According to HSE06 hybrid DFT, the (010) face of FePd6Au5 (space group Cmmm) (film thickness 11.9 Å) has a calculated bandgap energy of 0.00 eV.

At the HSE06 hybrid DFT level, MnPt2Se6 (space group C2/m) shows a calculated bandgap energy of 0.00 eV.